Calculated properties

t-ZrO2:Y (P42/nmc) with 12.5% Y on the cation sublattice and 3.12% charge-compensating V_O on the O sublattice, in-plane cell vectors of the polar phase's (111) plane scaled by -2% biaxial strain, own orientation of lowest energy, one special quasi-random Zr28Y4O62 cell
functional: r²SCAN+rVV10
remark: this method missed its lab check
energy relative to the antipolar Pbca film: -47.3 meV per formula unit

tetragonal (P42/nmc) ZrO2 with Ca on 6.25% of the cation sites and compensating vacancies on 3.12% of the O sites, clamped to the polar phase's (111) plane at -2% biaxial strain, in its own lowest orientation, one quasi-random Zr30Ca2O62 cell
functional: PBEsol
remark: the same calculation in r2SCAN+rVV10 missed its lab check; the tetragonal cell is distorted, and is tetragonal only on average
energy relative to the antipolar Pbca film: -29.7 meV per formula unit